DFT results

amorphous InGaZnO4 of low density (5.24 g/cm³), O atom (bonded to 1 In and 2 Ga; 2.81 Å from the defect) at an O vacancy holding one H (charge -1; as H on metal; the missing O was bonded to 2 Ga and 1 Zn; nearest metals Ga at 1.8 Å, Ga at 1.9 Å, Zn at 2.4 Å, Zn at 3.1 Å and Zn at 3.3 Å)
functional: DFT-r2SCAN
remark: such values missed their lab check; a learned potential made the glass; metals trap two of the electrons, and in HSE06 such forms are almost never as stable as charge +1
C_Q(¹⁷O): 6.92 MHz
quadrupolar asymmetry: 0.56